La-site Zr paired with a La vacancy defect (Zr_La–Vac_La) in A-type La2O3 (most favourable atomic arrangement for each defect charge) was studied in DD-r2SCAN (remark: not checked against measurements), where its lowest eigenvalue of the elastic dipole tensor in charge state -2, with the Fermi level at the VBM (positive for lattice expansion) equals -1.9 eV, its intermediate principal component of the defect elastic dipole in charge state -2, Fermi energy at the valence-band maximum, positive for a defect that expands the host equals 2.0 eV and its maximum principal elastic dipole, charge -2, EF − E_VBM = 0 (positive for expansion) equals 4.2 eV.

Within DD-r2SCAN, Se-site N paired with an interstitial H atom (N_Se–H_i) in sphalerite ZnSe (most favourable atomic arrangement for each defect charge) (remark: not checked against measurements) is found to have a lowest principal elastic dipole moment at charge 0 (positive sign: defect expands the lattice) of -6.6 eV, an intermediate eigenvalue of the elastic dipole tensor in charge state 0 (positive for lattice expansion) of -6.6 eV and a largest eigenvalue of the defect force-dipole tensor at charge 0 (positive when the defect expands the lattice) of -0.9 eV.

O-site N paired with Ti-site Y (N_O–Y_Ti) in anatase TiO2 [I41/amd] (most favourable atomic arrangement for each defect charge) was studied in DD-r2SCAN (remark: the pair may not be bound; not checked against measurements), where its lowest eigenvalue of the elastic dipole tensor in charge state -2, with the Fermi level at the VBM (positive for lattice expansion) equals 21.0 eV, its intermediate principal component of the defect elastic dipole in charge state -2, Fermi energy at the valence-band maximum, positive for a defect that expands the host equals 26.9 eV and its maximum principal elastic dipole, charge -2, EF − E_VBM = 0 (positive for expansion) equals 29.9 eV.

C-site B paired with Si-site Ge (B_C–Ge_Si) in 4H-SiC (most favourable atomic arrangement for each defect charge) was studied in HSE06 (remark: not checked against measurements), where its lowest principal elastic dipole moment at charge 0 (positive sign: defect expands the lattice) equals 4.3 eV, its intermediate eigenvalue of the elastic dipole tensor in charge state 0 (positive for lattice expansion) equals 14.0 eV and its largest eigenvalue of the defect force-dipole tensor at charge 0 (positive when the defect expands the lattice) equals 14.4 eV.

Within r2SCAN, Ga on Sn's site next to Ga on Sn's site in rutile SnO2 [P42/mnm] (in its lowest form at each charge) (remark: the pair may not be bound; not checked against measurements) is found to have a lowest eigenvalue of the elastic dipole tensor in charge state -2, with the Fermi level at the VBM (positive for lattice expansion) of -15.2 eV, an intermediate principal component of the defect elastic dipole in charge state -2, Fermi energy at the valence-band maximum, positive for a defect that expands the host of -8.6 eV and a maximum principal elastic dipole, charge -2, EF − E_VBM = 0 (positive for expansion) of -8.4 eV.

Within HSE06, O-site C paired with Si-site C (C_O–C_Si) in α-quartz SiO2 (most favourable atomic arrangement for each defect charge) (remark: the supercell may bias an open shell's anisotropy; not checked against measurements) is found to have a lowest eigenvalue of the elastic dipole tensor in charge state +1, with the Fermi level at the VBM (positive for lattice expansion) of -18.9 eV, an intermediate principal component of the defect elastic dipole in charge state +1, Fermi energy at the valence-band maximum, positive for a defect that expands the host of -3.0 eV and a maximum principal elastic dipole, charge +1, EF − E_VBM = 0 (positive for expansion) of 5.0 eV.

Zn on Ga's site next to Zr on Ga's site in beta-Ga2O3 [C2/m] (in its lowest form at each charge) was studied in DD-r2SCAN (remark: the supercell may bias an open shell's anisotropy; not checked against measurements), where its lowest eigenvalue of the elastic dipole tensor in charge state +1, with the Fermi level at the VBM (positive for lattice expansion) equals 12.4 eV, its intermediate principal component of the defect elastic dipole in charge state +1, Fermi energy at the valence-band maximum, positive for a defect that expands the host equals 15.8 eV and its maximum principal elastic dipole, charge +1, EF − E_VBM = 0 (positive for expansion) equals 16.5 eV.

Within r2SCAN, Hf-site Sc paired with an interstitial H atom (Sc_Hf–H_i) in monoclinic HfO2 [P21/c] (most favourable atomic arrangement for each defect charge) (remark: not checked against measurements) is found to have a lowest principal elastic dipole moment at charge 0 (positive sign: defect expands the lattice) of -2.0 eV, an intermediate eigenvalue of the elastic dipole tensor in charge state 0 (positive for lattice expansion) of -0.2 eV and a largest eigenvalue of the defect force-dipole tensor at charge 0 (positive when the defect expands the lattice) of 3.1 eV.

Al-site Ge paired with Al-site Zr (Ge_Al–Zr_Al) in wurtzite AlN (most favourable atomic arrangement for each defect charge) was studied in r2SCAN (remark: not checked against measurements), where its lowest eigenvalue of the elastic dipole tensor in charge state -1, with the Fermi level at the VBM (positive for lattice expansion) equals 12.7 eV, its intermediate principal component of the defect elastic dipole in charge state -1, Fermi energy at the valence-band maximum, positive for a defect that expands the host equals 25.1 eV and its maximum principal elastic dipole, charge -1, EF − E_VBM = 0 (positive for expansion) equals 27.8 eV.

F on O's site next to Ga on Al's site in alpha-Al2O3 [R-3c] (in its lowest form at each charge) was studied in DD-r2SCAN (remark: not checked against measurements), where its lowest eigenvalue of the elastic dipole tensor in charge state +1, with the Fermi level at the VBM (positive for lattice expansion) equals 2.3 eV, its intermediate principal component of the defect elastic dipole in charge state +1, Fermi energy at the valence-band maximum, positive for a defect that expands the host equals 6.3 eV and its maximum principal elastic dipole, charge +1, EF − E_VBM = 0 (positive for expansion) equals 12.0 eV.

Within DD-r2SCAN, Zr-site Al paired with Hf-site W (Al_Zr–W_Hf) in HfZrO4 [Pc] (ordered alloy, lowest-energy configuration for each charge state) (remark: not checked against measurements) is found to have a lowest eigenvalue of the elastic dipole tensor in charge state +1, with the Fermi level at the VBM (positive for lattice expansion) of -21.8 eV, an intermediate principal component of the defect elastic dipole in charge state +1, Fermi energy at the valence-band maximum, positive for a defect that expands the host of -13.8 eV and a maximum principal elastic dipole, charge +1, EF − E_VBM = 0 (positive for expansion) of -0.3 eV.

Within HSE06, Ru on In's site in zinc-blende InP [F-43m] (in its lowest form at each charge) (remark: the spin is unsure) is found to have a lowest eigenvalue of the elastic dipole tensor in charge state -1, with the Fermi level at the VBM (positive for lattice expansion) of -10.8 eV, an intermediate principal component of the defect elastic dipole in charge state -1, Fermi energy at the valence-band maximum, positive for a defect that expands the host of -4.8 eV and a maximum principal elastic dipole, charge -1, EF − E_VBM = 0 (positive for expansion) of -4.8 eV.

Within PBEsol, interstitial Sn in zinc-blende GaP [F-43m] (in the lowest form on its migration path) (remark: a rival form or path lies close; not checked against measurements) is found to have a lowest eigenvalue of the elastic dipole tensor in charge state +2, with the Fermi level at the VBM (positive for lattice expansion) of 16.0 eV, an intermediate principal component of the defect elastic dipole in charge state +2, Fermi energy at the valence-band maximum, positive for a defect that expands the host of 16.0 eV and a maximum principal elastic dipole, charge +2, EF − E_VBM = 0 (positive for expansion) of 16.4 eV.

Y-site Al paired with Y-site Hf (Al_Y–Hf_Y) in C-type Y2O3 (most favourable atomic arrangement for each defect charge) was studied in r2SCAN (remark: not checked against measurements), where its lowest eigenvalue of the elastic dipole tensor in charge state -1, with the Fermi level at the VBM (positive for lattice expansion) equals -9.0 eV, its intermediate principal component of the defect elastic dipole in charge state -1, Fermi energy at the valence-band maximum, positive for a defect that expands the host equals 1.8 eV and its maximum principal elastic dipole, charge -1, EF − E_VBM = 0 (positive for expansion) equals 3.2 eV.

Ca-site Y paired with a Ca vacancy defect (Y_Ca–Vac_Ca) in fluorite CaF2 (most favourable atomic arrangement for each defect charge) was studied in r2SCAN (remark: not checked against measurements), where its lowest eigenvalue of the elastic dipole tensor in charge state -1, with the Fermi level at the VBM (positive for lattice expansion) equals 5.4 eV, its intermediate principal component of the defect elastic dipole in charge state -1, Fermi energy at the valence-band maximum, positive for a defect that expands the host equals 5.5 eV and its maximum principal elastic dipole, charge -1, EF − E_VBM = 0 (positive for expansion) equals 5.9 eV.

Ga-site Pd (Pd_Ga) in zinc-blende GaAs (most favourable atomic arrangement for each defect charge) was studied in HSE06 (remark: the spin is unsure), where its lowest eigenvalue of the elastic dipole tensor in charge state +1, with the Fermi level at the VBM (positive for lattice expansion) equals -3.3 eV, its intermediate principal component of the defect elastic dipole in charge state +1, Fermi energy at the valence-band maximum, positive for a defect that expands the host equals 1.7 eV and its maximum principal elastic dipole, charge +1, EF − E_VBM = 0 (positive for expansion) equals 1.7 eV.

Within r2SCAN, N on C's site next to S on C's site in C [Fd-3m] (in its lowest form at each charge) is found to have a lowest eigenvalue of the elastic dipole tensor in charge state +1, with the Fermi level at the VBM (positive for lattice expansion) of 16.3 eV, an intermediate principal component of the defect elastic dipole in charge state +1, Fermi energy at the valence-band maximum, positive for a defect that expands the host of 16.3 eV and a maximum principal elastic dipole, charge +1, EF − E_VBM = 0 (positive for expansion) of 48.1 eV.

Zr-site Sr paired with an O vacancy defect (Sr_Zr–Vac_O) in monoclinic ZrO2 (most favourable atomic arrangement for each defect charge) was studied in DD-r2SCAN (remark: not checked against measurements), where its lowest eigenvalue of the elastic dipole tensor in charge state -2, with the Fermi level at the VBM (positive for lattice expansion) equals 6.3 eV, its intermediate principal component of the defect elastic dipole in charge state -2, Fermi energy at the valence-band maximum, positive for a defect that expands the host equals 13.6 eV and its maximum principal elastic dipole, charge -2, EF − E_VBM = 0 (positive for expansion) equals 22.5 eV.

Within DD-r2SCAN, Mg on Ga's site next to Zn on Ga's site in wurtzite GaN [P63mc] (in its lowest form at each charge) (remark: not checked against measurements) is found to have a lowest principal elastic dipole moment at charge 0 (positive sign: defect expands the lattice) of 4.6 eV, an intermediate eigenvalue of the elastic dipole tensor in charge state 0 (positive for lattice expansion) of 5.0 eV and a largest eigenvalue of the defect force-dipole tensor at charge 0 (positive when the defect expands the lattice) of 10.0 eV.

Within HSE06, C on Si's site next to Ge on Si's site in beta-Si3N4 [P63/m] (in its lowest form at each charge) (remark: not checked against measurements) is found to have a lowest eigenvalue of the elastic dipole tensor in charge state -2, with the Fermi level at the VBM (positive for lattice expansion) of -1.7 eV, an intermediate principal component of the defect elastic dipole in charge state -2, Fermi energy at the valence-band maximum, positive for a defect that expands the host of -0.4 eV and a maximum principal elastic dipole, charge -2, EF − E_VBM = 0 (positive for expansion) of 14.7 eV.

B-site Be paired with B-site Be (Be_B–Be_B) in c-BN (most favourable atomic arrangement for each defect charge) was studied in HSE06 (remark: not checked against measurements), where its lowest eigenvalue of the elastic dipole tensor in charge state -1, with the Fermi level at the VBM (positive for lattice expansion) equals 5.6 eV, its intermediate principal component of the defect elastic dipole in charge state -1, Fermi energy at the valence-band maximum, positive for a defect that expands the host equals 16.8 eV and its maximum principal elastic dipole, charge -1, EF − E_VBM = 0 (positive for expansion) equals 18.8 eV.

Within HSE06, Be-site Li paired with an interstitial H atom (Li_Be–H_i) in wurtzite BeO (most favourable atomic arrangement for each defect charge) (remark: not checked against measurements) is found to have a lowest eigenvalue of the elastic dipole tensor in charge state +1, with the Fermi level at the VBM (positive for lattice expansion) of 6.8 eV, an intermediate principal component of the defect elastic dipole in charge state +1, Fermi energy at the valence-band maximum, positive for a defect that expands the host of 7.4 eV and a maximum principal elastic dipole, charge +1, EF − E_VBM = 0 (positive for expansion) of 16.0 eV.

Within r2SCAN, a substitutional Se atom paired with a substitutional Se atom (Se_Si–Se_Si) in Si-I (most favourable atomic arrangement for each defect charge) is found to have a lowest principal elastic dipole moment at charge 0 (positive sign: defect expands the lattice) of 4.0 eV, an intermediate eigenvalue of the elastic dipole tensor in charge state 0 (positive for lattice expansion) of 4.0 eV and a largest eigenvalue of the defect force-dipole tensor at charge 0 (positive when the defect expands the lattice) of 8.2 eV.

Within PBEsol, an interstitial Pd atom (Pd_i) in wurtzite ZnO [P63mc] (in the energetically most favorable arrangement on its migration route) (remark: a rival form or path lies close; not checked against measurements) is found to have a lowest principal elastic dipole moment at charge 0 (positive sign: defect expands the lattice) of 13.5 eV, an intermediate eigenvalue of the elastic dipole tensor in charge state 0 (positive for lattice expansion) of 17.1 eV and a largest eigenvalue of the defect force-dipole tensor at charge 0 (positive when the defect expands the lattice) of 19.0 eV.

Within DD-r2SCAN, Sc-site Zr paired with an O vacancy defect (Zr_Sc–Vac_O) in cubic Sc2O3 [Ia-3] (most favourable atomic arrangement for each defect charge) (remark: not checked against measurements) is found to have a lowest eigenvalue of the elastic dipole tensor in charge state +1, with the Fermi level at the VBM (positive for lattice expansion) of 0.7 eV, an intermediate principal component of the defect elastic dipole in charge state +1, Fermi energy at the valence-band maximum, positive for a defect that expands the host of 2.2 eV and a maximum principal elastic dipole, charge +1, EF − E_VBM = 0 (positive for expansion) of 2.9 eV.

Within DD-r2SCAN, a substitutional Bi atom paired with a substitutional P atom (Bi_Ge–P_Ge) in α-Ge (most favourable atomic arrangement for each defect charge) is found to have a lowest principal elastic dipole moment at charge 0 (positive sign: defect expands the lattice) of 3.4 eV, an intermediate eigenvalue of the elastic dipole tensor in charge state 0 (positive for lattice expansion) of 3.4 eV and a largest eigenvalue of the defect force-dipole tensor at charge 0 (positive when the defect expands the lattice) of 10.6 eV.

Within r2SCAN, N on O's site next to a vacancy of O in Si2N2O [Cmc21] (in its lowest form at each charge) (remark: not checked against measurements) is found to have a lowest eigenvalue of the elastic dipole tensor in charge state +1, with the Fermi level at the VBM (positive for lattice expansion) of 4.9 eV, an intermediate principal component of the defect elastic dipole in charge state +1, Fermi energy at the valence-band maximum, positive for a defect that expands the host of 6.5 eV and a maximum principal elastic dipole, charge +1, EF − E_VBM = 0 (positive for expansion) of 8.3 eV.

An interstitial Zn atom (Zn_i) in argutite (GeO2) (in the energetically most favorable arrangement on its migration route) was studied in r2SCAN (remark: not checked against measurements), where its lowest eigenvalue of the elastic dipole tensor in charge state +2, with the Fermi level at the VBM (positive for lattice expansion) equals 10.4 eV, its intermediate principal component of the defect elastic dipole in charge state +2, Fermi energy at the valence-band maximum, positive for a defect that expands the host equals 24.0 eV and its maximum principal elastic dipole, charge +2, EF − E_VBM = 0 (positive for expansion) equals 32.6 eV.

An interstitial B atom (B_i) in zircon-type ZrSiO4 (in the energetically most favorable arrangement on its migration route) was studied in r2SCAN (remark: a rival form or path lies close; not checked against measurements), where its lowest eigenvalue of the elastic dipole tensor in charge state -1, with the Fermi level at the VBM (positive for lattice expansion) equals 8.1 eV, its intermediate principal component of the defect elastic dipole in charge state -1, Fermi energy at the valence-band maximum, positive for a defect that expands the host equals 25.3 eV and its maximum principal elastic dipole, charge -1, EF − E_VBM = 0 (positive for expansion) equals 30.1 eV.